Calculated properties

compound	symmetry	functional	remark	energy of mixing from AgTlS2 and NaTlS2 in the R-3m structure [meV/atom]
Na2AgTl3S6	C2/m	HSE06	doubtful: the cell and its end members may not have kept one structure	1.063